Simulation summary

Ba2LaTaO6 [C2/m]
functional: PBEsol
formation energy: -3.21 eV per atom